First-principles data

crystal; symmetry; system; functional; remark; result
Co6PdNi; Pm; -4.5% biaxial strain in the (001) plane, other dimensions held; PBEsol; -; "average DOS within approximately ±0.2 eV of the Fermi level 1.037 states/eV per atom; spin polarization near E_F -67.19 %; maximum spin magnetic moment on a single atom 1.597 μB; mean in-plane stress σ_∥ (positive = tensile) -34.14 GPa"
rhombohedral Au4SnSb (gold tin antimonide); R3, no. 146; at 8 GPa; PBE; -; average DOS within approximately ±0.2 eV of the Fermi level 0.341 states/eV per atom
hexagonal intermetallic CaCu5; P6/mmm, no. 191; -; PBEsol; -; average DOS within approximately ±0.2 eV of the Fermi level 0.433 states/eV per atom
trigonal AlBNP; P3m1, no. 156; using the AlBNAs cell parameters; r2SCAN; -; average DOS within approximately ±0.2 eV of the Fermi level 0.202 states/eV per atom
MnFePt4Al2; R-3m; -; PBEsol; -; "average DOS within approximately ±0.2 eV of the Fermi level 0.775 states/eV per atom; spin polarization near E_F -46.41 %; maximum spin magnetic moment on a single atom 3.711 μB"
trigonal intermetallic PtNiAl3; P3m1, no. 156; at 12 GPa; TPSS; -; average DOS within approximately ±0.2 eV of the Fermi level 0.203 states/eV per atom
WMoN2; Pmm2; +4.5% shear strain between [010] and [100]; LAK; -; "average DOS within approximately ±0.2 eV of the Fermi level 0.513 states/eV per atom; mean Fermi speed 5.571 10⁵ m/s"
HoAs; Fm-3m; -; LDA; not the ground state; "average DOS within approximately ±0.2 eV of the Fermi level 7.104 states/eV per atom; mean Fermi speed 0.342 10⁵ m/s; spin polarization near E_F -98.24 %; maximum spin magnetic moment on a single atom 3.849 μB"
CaGa2; R-3m; -; PBE; -; "average DOS within approximately ±0.2 eV of the Fermi level 0.503 states/eV per atom; mean Fermi speed 6.784 10⁵ m/s"
orthorhombic CrVS4 (chromium vanadium sulfide); Cmmm, no. 65; -; PBE; -; "average DOS within approximately ±0.2 eV of the Fermi level 0.598 states/eV per atom; spin polarization near E_F 67.65 %; maximum spin magnetic moment on a single atom 2.327 μB"
orthorhombic intermetallic Au3Ag3Sn2; Pmm2, no. 25; -; PBEsol; doubtful; average DOS within approximately ±0.2 eV of the Fermi level 0.310 states/eV per atom
monoclinic ordered Si0.5Sn0.5; Cm, no. 8; uniaxial strain ε = -0.75% along [010]; PBE+SOC; -; average DOS within approximately ±0.2 eV of the Fermi level 0.066 states/eV per atom
tetragonal intermetallic PtPd; I41/amd, no. 141; shear strain of +2.4% between the [001] and [110] directions; PBE; -; "average DOS within approximately ±0.2 eV of the Fermi level 1.988 states/eV per atom; mean Fermi speed 2.631 10⁵ m/s; total energy per atom referenced to zero strain 1.869 meV/atom; shear stress component 1.725 GPa"
hexagonal germanium(IV) selenide (GeSe2); P63/mmc, no. 194; -; r2SCAN; -; average DOS within approximately ±0.2 eV of the Fermi level 0.446 states/eV per atom
SrFeO2; P4/mmm; -; PBEsol; -; "average DOS within approximately ±0.2 eV of the Fermi level 0.468 states/eV per atom; mean Fermi speed 3.565 10⁵ m/s; spin polarization near E_F -61.83 %; isotropic shear modulus μ (Hill approximation) 78.53 GPa; modulus of elasticity (Hill average) 191.7 GPa; C11 255.9 GPa"
rhombohedral Nb3CN2; R32, no. 155; -; r2SCAN; -; average DOS within approximately ±0.2 eV of the Fermi level 0.413 states/eV per atom
WSe2; P42/mnm; -; LDA; -; average DOS within approximately ±0.2 eV of the Fermi level 0.640 states/eV per atom
tetragonal SnSi2 (tin silicide); I-4m2, no. 119; using the GeSi2 cell parameters; WC; -; average DOS within approximately ±0.2 eV of the Fermi level 0.041 states/eV per atom
monoclinic GeSSe; P2/m, no. 10; -; LDA; -; average DOS within approximately ±0.2 eV of the Fermi level 0.170 states/eV per atom
ThPt2Si2; I4/mmm; -; PBEsol; -; average DOS within approximately ±0.2 eV of the Fermi level 0.502 states/eV per atom
CuSnO2; -; sheet, -0.8% uniaxial strain in its plane, at right angles to a shortest lattice vector; PBE; doubtful; average DOS within approximately ±0.2 eV of the Fermi level 0.230 states/eV per atom
trigonal HfMoN2 (hafnium molybdenum nitride); P-3m1, no. 164; -1.6% equibiaxial strain in (10-10); PBE; doubtful: the k-mesh, or the interpolation on it, may be too coarse; "average DOS within approximately ±0.2 eV of the Fermi level 0.295 states/eV per atom; mean Fermi speed 3.368 10⁵ m/s"
tetragonal Sc2YN3 (scandium yttrium nitride); I4/mmm, no. 139; -; AM05; -; average DOS within approximately ±0.2 eV of the Fermi level 0.025 states/eV per atom
CaBe2Ge2-type LaNi2As2; -; -3.6% equibiaxial strain in (001); r2SCAN; -; average DOS within approximately ±0.2 eV of the Fermi level 0.486 states/eV per atom